First-principles data

DFT-r2SCAN gives rhombohedral Fe4Pt (R-3m) a density of 10.91 g/cm³, an energy above competing phases of 8 meV/atom, a cohesive energy of 5.04 eV/atom and a states at Fermi level of 0.49 per eV per atom.